First-principles data

WHfCN in P3m1, #156 / DFT (r2SCAN) / DOS within ~0.2 eV of E_F: 0.304 states/eV per atom
C6Al2Cl10N2S4 in P-1, #2 / rVV10 / hole eff. mass (directional harmonic avg.): 2.651 mₑ
NiK4P2 in R-3m, #166 / DFT (r2SCAN) (remark: not the ground state) / E_form: -0.40 eV per atom
Ta5V3 in P4/mmm, #123 / r2SCAN-L / calculated electronic band gap: 0.00 eV